DFT results

ωB97M-V/SMD//B3LYP-D4 gives the aqueous cleavage of the Si-H bond of Si(SiH3)(CH3)(OH)-H (a cluster model of silicon with carbon) by F⁻ (3 further explicit waters, etchant at 1 mol/L, associative path) (remark: this method missed its lab check) a gas-phase electronic contribution to the activation free energy at 25 °C of -52.0 kJ/mol, a continuum solvation correction ΔΔG_solv to the free-energy barrier at 25 °C of 73.3 kJ/mol, a zero-point correction to the Gibbs free energy barrier at 25 °C of 2.4 kJ/mol, a thermal enthalpy part of the Gibbs energy barrier at 25 °C of -5.3 kJ/mol and a −TΔS contribution to ΔG‡ at 25 °C of 64.3 kJ/mol.

ωB97M-V/SMD//B3LYP-D4 predicts that P–O bond cleavage in PO(OH)₂-OSi(OH)₃ (a cluster model of phosphosilicate glass) by OH⁻ in aqueous solution (3 further explicit waters, etchant at 1 mol/L, direct path with no adduct) (remark: this method missed its lab check) has a gas-phase electronic contribution to the activation free energy at 25 °C of 117.7 kJ/mol, a continuum solvation correction ΔΔG_solv to the free-energy barrier at 25 °C of 18.9 kJ/mol, a zero-point correction to the Gibbs free energy barrier at 25 °C of -7.1 kJ/mol, a thermal enthalpy part of the Gibbs energy barrier at 25 °C of 3.3 kJ/mol and a −TΔS contribution to ΔG‡ at 25 °C of -6.9 kJ/mol.

ωB97M-V/SMD//B3LYP-D4 predicts that the aqueous cleavage of the Sn-O bond of Sn(OH)3-OGa(OH)2(H2O) (a cluster model of an oxide of In, Ga, Zn or Sn, such as IGZO or ITO) by F⁻ (3 further explicit waters, etchant at 1 mol/L, a path on which the metal first binds the new group) (remark: this method missed its lab check; the metal has fewer neighbors than in many solids, so may react far more easily than its film; the metal may hold too few waters; ωB97M-V's barriers on metals are below measured ones; forms with a further bridge, which can be much lower, were left out) has a gas-phase electronic contribution to the activation free energy at 25 °C of 73.4 kJ/mol, a continuum solvation correction ΔΔG_solv to the free-energy barrier at 25 °C of -27.5 kJ/mol, a zero-point correction to the Gibbs free energy barrier at 25 °C of -0.1 kJ/mol, a thermal enthalpy part of the Gibbs energy barrier at 25 °C of -2.2 kJ/mol and a −TΔS contribution to ΔG‡ at 25 °C of 3.7 kJ/mol.

ωB97M-V/SMD//B3LYP-D4 gives the oxidation of the Ge–Si bond in the SiGe cluster model Ge(SiH₃)₂(OH)-SiH₃ by H₂O₂ in aqueous solution (3 further explicit waters, etchant at 1 mol/L, multistep oxidation) (remark: this method missed its lab check; ωB97M-V's barriers for Ge and SiGe are far above those from measured etch rates) a gas-phase electronic contribution to the activation free energy at 25 °C of 10.2 kJ/mol, a continuum solvation correction ΔΔG_solv to the free-energy barrier at 25 °C of 39.3 kJ/mol, a zero-point correction to the Gibbs free energy barrier at 25 °C of 2.3 kJ/mol, a thermal enthalpy part of the Gibbs energy barrier at 25 °C of 0.2 kJ/mol and a −TΔS contribution to ΔG‡ at 25 °C of 52.5 kJ/mol.

ωB97M-V/SMD//B3LYP-D4 gives the aqueous cleavage of the Si-Ge bond of Si(GeH3)2F-GeH3 (a cluster model of SiGe) by HF (3 further explicit waters, etchant at 1 mol/L, associative path) (remark: this method missed its lab check; ωB97M-V's barriers for Ge and SiGe are far above those from measured etch rates) a gas-phase electronic contribution to the activation free energy at 25 °C of 99.1 kJ/mol, a continuum solvation correction ΔΔG_solv to the free-energy barrier at 25 °C of -71.2 kJ/mol, a zero-point correction to the Gibbs free energy barrier at 25 °C of 1.7 kJ/mol, a thermal enthalpy part of the Gibbs energy barrier at 25 °C of 3.1 kJ/mol and a −TΔS contribution to ΔG‡ at 25 °C of 44.4 kJ/mol.

ωB97M-V/SMD//B3LYP-D4 gives the aqueous cleavage of the Ge-Ge bond of GeH(GeH3)F-GeH3 (a cluster model of germanium) by HF (3 further explicit waters, etchant at 1 mol/L, associative path) (remark: this method missed its lab check; ωB97M-V's barriers for Ge and SiGe are far above those from measured etch rates) a gas-phase electronic contribution to the activation free energy at 25 °C of 145.4 kJ/mol, a continuum solvation correction ΔΔG_solv to the free-energy barrier at 25 °C of -50.5 kJ/mol, a zero-point correction to the Gibbs free energy barrier at 25 °C of 1.2 kJ/mol, a thermal enthalpy part of the Gibbs energy barrier at 25 °C of 1.9 kJ/mol and a −TΔS contribution to ΔG‡ at 25 °C of 46.5 kJ/mol.

ωB97M-V/SMD//B3LYP-D4 predicts that the aqueous cleavage of the Ge-S bond of Ge(OH)3-SGeH3 (a cluster model of sulfur-passivated germanium) by water (3 further explicit waters, in pure water, associative path) (remark: this method missed its lab check) has a gas-phase electronic contribution to the activation free energy at 25 °C of 26.4 kJ/mol, a continuum solvation correction ΔΔG_solv to the free-energy barrier at 25 °C of -0.3 kJ/mol, a zero-point correction to the Gibbs free energy barrier at 25 °C of 12.1 kJ/mol, a thermal enthalpy part of the Gibbs energy barrier at 25 °C of -6.6 kJ/mol and a −TΔS contribution to ΔG‡ at 25 °C of 58.7 kJ/mol.

ωB97M-V/SMD//B3LYP-D4 gives the aqueous cleavage of the P-O bond of PO(OH)2-OSi(OH)3 (a cluster model of phosphosilicate glass) by HF2⁻ (3 further explicit waters, etchant at 1 mol/L, associative path) (remark: this method missed its lab check) a gas-phase electronic contribution to the activation free energy at 25 °C of 118.1 kJ/mol, a continuum solvation correction ΔΔG_solv to the free-energy barrier at 25 °C of -21.5 kJ/mol, a zero-point correction to the Gibbs free energy barrier at 25 °C of 4.7 kJ/mol, a thermal enthalpy part of the Gibbs energy barrier at 25 °C of 0.4 kJ/mol and a −TΔS contribution to ΔG‡ at 25 °C of -0.3 kJ/mol.

ωB97M-V/SMD//B3LYP-D4 predicts that aqueous-phase rupture of the Si–O linkage in Si(OH)₂F-OSi(OH)₃, a cluster mimicking SiO₂, by HF₂⁻ in the presence of NH₄⁺ (3 further explicit waters, etchant at 1 mol/L, its parts already together, associative path) (remark: this method missed its lab check) has a gas-phase electronic contribution to the activation free energy at 25 °C of -49.0 kJ/mol, a continuum solvation correction ΔΔG_solv to the free-energy barrier at 25 °C of 6.2 kJ/mol, a zero-point correction to the Gibbs free energy barrier at 25 °C of 20.5 kJ/mol, a thermal enthalpy part of the Gibbs energy barrier at 25 °C of -6.7 kJ/mol and a −TΔS contribution to ΔG‡ at 25 °C of 70.5 kJ/mol.

ωB97M-V/SMD//B3LYP-D4 predicts that the aqueous cleavage of the Si-O bond of Si(OH)F2-OSiH3 (a cluster model of SiO2) by NH2O⁻ (3 further explicit waters, etchant at 1 mol/L, associative path) (remark: this method missed its lab check) has a gas-phase electronic contribution to the activation free energy at 25 °C of 118.9 kJ/mol, a continuum solvation correction ΔΔG_solv to the free-energy barrier at 25 °C of -40.4 kJ/mol, a zero-point correction to the Gibbs free energy barrier at 25 °C of -6.7 kJ/mol, a thermal enthalpy part of the Gibbs energy barrier at 25 °C of -1.8 kJ/mol and a −TΔS contribution to ΔG‡ at 25 °C of 4.2 kJ/mol.

ωB97M-V/SMD//B3LYP-D4 predicts that Ta–O scission by 2 HF(aq) in the TaO(OH)₂-OTaO(OH)₂ cluster representing Ta₂O₅ (3 further explicit waters, etchant at 1 mol/L, its parts already together, a path on which the metal first binds the new group) (remark: this method missed its lab check; the metal has fewer neighbors than in many solids, so may react far more easily than its film; the metal may hold too few waters; ωB97M-V's barriers on metals are below measured ones; forms with a further bridge, which can be much lower, were left out) has a gas-phase electronic contribution to the activation free energy at 25 °C of 79.0 kJ/mol, a continuum solvation correction ΔΔG_solv to the free-energy barrier at 25 °C of -3.3 kJ/mol, a zero-point correction to the Gibbs free energy barrier at 25 °C of -6.9 kJ/mol, a thermal enthalpy part of the Gibbs energy barrier at 25 °C of -4.9 kJ/mol and a −TΔS contribution to ΔG‡ at 25 °C of 9.4 kJ/mol.

ωB97M-V/SMD//B3LYP-D4 gives the Si-N cleavage reaction in the SiN_x wet etch by aqueous HF (model cluster Si(NHSiH₃)F₂-NHSiH₃) (3 further explicit waters, etchant at 1 mol/L, associative path) (remark: this method missed its lab check; ωB97M-V's Si-N barriers are far below those from measured etch rates) a gas-phase electronic contribution to the activation free energy at 25 °C of -5.2 kJ/mol, a continuum solvation correction ΔΔG_solv to the free-energy barrier at 25 °C of -11.2 kJ/mol, a zero-point correction to the Gibbs free energy barrier at 25 °C of 3.0 kJ/mol, a thermal enthalpy part of the Gibbs energy barrier at 25 °C of -0.9 kJ/mol and a −TΔS contribution to ΔG‡ at 25 °C of 54.4 kJ/mol.

ωB97M-V/SMD//B3LYP-D4 predicts that the breaking of the Si-N bond by OH⁻(aq) in SiN_x modeled as the cluster Si(NHSiH₃)(OH)₂-NHSiH₃ (3 further explicit waters, etchant at 1 mol/L, associative path) (remark: this method missed its lab check; ωB97M-V's Si-N barriers are far below those from measured etch rates) has a gas-phase electronic contribution to the activation free energy at 25 °C of 22.3 kJ/mol, a continuum solvation correction ΔΔG_solv to the free-energy barrier at 25 °C of 27.7 kJ/mol, a zero-point correction to the Gibbs free energy barrier at 25 °C of 3.4 kJ/mol, a thermal enthalpy part of the Gibbs energy barrier at 25 °C of -6.8 kJ/mol and a −TΔS contribution to ΔG‡ at 25 °C of 17.0 kJ/mol.

ωB97M-V/SMD//B3LYP-D4 gives the aqueous cleavage of the Sc-O bond of ScF2(H2O)-OSc(OH)2(H2O) (a cluster model of Sc2O3) by F⁻ (3 further explicit waters, etchant at 1 mol/L, a path on which the metal first binds the new group) (remark: this method missed its lab check; the metal has fewer neighbors than in many solids, so may react far more easily than its film; the metal may hold too few waters; ωB97M-V's barriers on metals are below measured ones; forms with a further bridge, which can be much lower, were left out) a gas-phase electronic contribution to the activation free energy at 25 °C of 53.6 kJ/mol, a continuum solvation correction ΔΔG_solv to the free-energy barrier at 25 °C of 2.4 kJ/mol, a zero-point correction to the Gibbs free energy barrier at 25 °C of -2.3 kJ/mol, a thermal enthalpy part of the Gibbs energy barrier at 25 °C of -1.9 kJ/mol and a −TΔS contribution to ΔG‡ at 25 °C of 3.0 kJ/mol.

ωB97M-V/SMD//B3LYP-D4 predicts that H₃PO₄-promoted hydrolytic cleavage of the Si–N bond of Si(OSiH₃)₃-NHSiH₃ (a cluster representing silicon oxynitride) in water (3 further explicit waters, etchant at 1 mol/L, associative path) (remark: this method missed its lab check; ωB97M-V's Si-N barriers are far below those from measured etch rates) has a gas-phase electronic contribution to the activation free energy at 25 °C of -38.1 kJ/mol, a continuum solvation correction ΔΔG_solv to the free-energy barrier at 25 °C of 21.2 kJ/mol, a zero-point correction to the Gibbs free energy barrier at 25 °C of 16.2 kJ/mol, a thermal enthalpy part of the Gibbs energy barrier at 25 °C of -1.7 kJ/mol and a −TΔS contribution to ΔG‡ at 25 °C of 64.2 kJ/mol.

ωB97M-V/SMD//B3LYP-D4 predicts that the aqueous cleavage of the Ge-O bond of Ge(GeH3)3-OH (a cluster model of germanium) by F⁻ (3 further explicit waters, etchant at 1 mol/L, associative path) (remark: this method missed its lab check) has a gas-phase electronic contribution to the activation free energy at 25 °C of -61.0 kJ/mol, a continuum solvation correction ΔΔG_solv to the free-energy barrier at 25 °C of 77.9 kJ/mol, a zero-point correction to the Gibbs free energy barrier at 25 °C of -1.9 kJ/mol, a thermal enthalpy part of the Gibbs energy barrier at 25 °C of -2.5 kJ/mol and a −TΔS contribution to ΔG‡ at 25 °C of 62.5 kJ/mol.

ωB97M-V/SMD//B3LYP-D4 predicts that the reaction of the HF₂⁻ anion with Ge(OH)₃–SnH₃ (model compound for GeSn) that cleaves the Ge–Sn linkage in water (3 further explicit waters, etchant at 1 mol/L, associative path) (remark: this method missed its lab check) has a gas-phase electronic contribution to the activation free energy at 25 °C of -106.3 kJ/mol, a continuum solvation correction ΔΔG_solv to the free-energy barrier at 25 °C of 149.3 kJ/mol, a zero-point correction to the Gibbs free energy barrier at 25 °C of 9.0 kJ/mol, a thermal enthalpy part of the Gibbs energy barrier at 25 °C of -3.4 kJ/mol and a −TΔS contribution to ΔG‡ at 25 °C of 61.2 kJ/mol.

ωB97M-V/SMD//B3LYP-D4 gives F⁻ attack on a Si(OSiH₃)₂(OCH₃)-OSiH₃ cluster representing SiO₂ with Si–O bond rupture in aqueous medium (3 further explicit waters, etchant at 1 mol/L, associative path) (remark: this method missed its lab check) a gas-phase electronic contribution to the activation free energy at 25 °C of -63.8 kJ/mol, a continuum solvation correction ΔΔG_solv to the free-energy barrier at 25 °C of 61.3 kJ/mol, a zero-point correction to the Gibbs free energy barrier at 25 °C of 13.7 kJ/mol, a thermal enthalpy part of the Gibbs energy barrier at 25 °C of -6.0 kJ/mol and a −TΔS contribution to ΔG‡ at 25 °C of 73.4 kJ/mol.

ωB97M-V/SMD//B3LYP-D4 gives the aqueous cleavage of the Si-Ge bond of SiH2(GeH3)-GeH3 (a cluster model of SiGe) by H3PO4 (3 further explicit waters, etchant at 1 mol/L, direct path with no adduct) (remark: this method missed its lab check; ωB97M-V's barriers for Ge and SiGe are far above those from measured etch rates) a gas-phase electronic contribution to the activation free energy at 25 °C of 71.5 kJ/mol, a continuum solvation correction ΔΔG_solv to the free-energy barrier at 25 °C of -13.6 kJ/mol, a zero-point correction to the Gibbs free energy barrier at 25 °C of 1.6 kJ/mol, a thermal enthalpy part of the Gibbs energy barrier at 25 °C of -0.9 kJ/mol and a −TΔS contribution to ΔG‡ at 25 °C of 55.7 kJ/mol.

ωB97M-V/SMD//B3LYP-D4 gives aqueous-phase oxidative attack of HOCl on the Ge–Ge bond of a GeH₂(GeH₃)-GeH₃ cluster representing germanium (3 further explicit waters, etchant at 1 mol/L, one-step oxidation) (remark: this method missed its lab check; B3LYP-D4 and ωB97M-V disagree, so the saddle may be misplaced; ωB97M-V's barriers for Ge and SiGe are far above those from measured etch rates) a gas-phase electronic contribution to the activation free energy at 25 °C of 116.3 kJ/mol, a continuum solvation correction ΔΔG_solv to the free-energy barrier at 25 °C of -20.2 kJ/mol, a zero-point correction to the Gibbs free energy barrier at 25 °C of 0.6 kJ/mol, a thermal enthalpy part of the Gibbs energy barrier at 25 °C of 4.2 kJ/mol and a −TΔS contribution to ΔG‡ at 25 °C of 44.7 kJ/mol.

ωB97M-V/SMD//B3LYP-D4 gives In–N hydrolysis (cluster: In(OH)₂(H₂O)-NHIn(OH)₂(H₂O), model for: InN, reagent and solvent: water) (3 further explicit waters, in pure water, hydrolysis) (remark: this method missed its lab check; the metal has fewer neighbors than in many solids, so may react far more easily than its film; the metal may hold too few waters; ωB97M-V's barriers on metals are below measured ones; forms with a further bridge, which can be much lower, were left out) a gas-phase electronic contribution to the activation free energy at 25 °C of 60.6 kJ/mol, a continuum solvation correction ΔΔG_solv to the free-energy barrier at 25 °C of 0.4 kJ/mol, a zero-point correction to the Gibbs free energy barrier at 25 °C of -1.2 kJ/mol, a thermal enthalpy part of the Gibbs energy barrier at 25 °C of 0.2 kJ/mol and a −TΔS contribution to ΔG‡ at 25 °C of -1.5 kJ/mol.

ωB97M-V/SMD//B3LYP-D4 predicts that the aqueous cleavage of the Ga-O bond of [Ga(OH)3-OSi(OH)3]⁻ (a cluster model of a silicate of Ga) by OH⁻ (3 further explicit waters, etchant at 1 mol/L, hydrolysis) (remark: this method missed its lab check; continuum solvation is poor at so high a charge; the metal has fewer neighbors than in many solids, so may react far more easily than its film; the metal may hold too few waters; ωB97M-V's barriers on metals are below measured ones; forms with a further bridge, which can be much lower, were left out) has a gas-phase electronic contribution to the activation free energy at 25 °C of 24.0 kJ/mol, a continuum solvation correction ΔΔG_solv to the free-energy barrier at 25 °C of 5.3 kJ/mol, a zero-point correction to the Gibbs free energy barrier at 25 °C of -0.5 kJ/mol, a thermal enthalpy part of the Gibbs energy barrier at 25 °C of -3.4 kJ/mol and a −TΔS contribution to ΔG‡ at 25 °C of 9.9 kJ/mol.

ωB97M-V/SMD//B3LYP-D4 gives Ti-O bond breaking by H₃PO₄(aq) in TiO₂ modeled as a Ti(OH)₂F-OTi(OH)₃ cluster (3 further explicit waters, etchant at 1 mol/L, a path on which the metal first binds the new group) (remark: this method missed its lab check; rough, as its top isn't a saddle; the metal has fewer neighbors than in many solids, so may react far more easily than its film; the metal may hold too few waters; ωB97M-V's barriers on metals are below measured ones; forms with a further bridge, which can be much lower, were left out) a gas-phase electronic contribution to the activation free energy at 25 °C of 46.7 kJ/mol, a continuum solvation correction ΔΔG_solv to the free-energy barrier at 25 °C of 23.8 kJ/mol, a zero-point correction to the Gibbs free energy barrier at 25 °C of -12.5 kJ/mol, a thermal enthalpy part of the Gibbs energy barrier at 25 °C of -0.4 kJ/mol and a −TΔS contribution to ΔG‡ at 25 °C of -0.6 kJ/mol.

ωB97M-V/SMD//B3LYP-D4 predicts that the oxidative attack of HO₂⁻ on the Si–Si bond of the SiH₂(OH)–SiH₃ cluster model of Si in water (3 further explicit waters, etchant at 1 mol/L, multistep oxidation) (remark: this method missed its lab check) has a gas-phase electronic contribution to the activation free energy at 25 °C of 3.7 kJ/mol, a continuum solvation correction ΔΔG_solv to the free-energy barrier at 25 °C of 20.4 kJ/mol, a zero-point correction to the Gibbs free energy barrier at 25 °C of -1.5 kJ/mol, a thermal enthalpy part of the Gibbs energy barrier at 25 °C of -2.8 kJ/mol and a −TΔS contribution to ΔG‡ at 25 °C of 7.9 kJ/mol.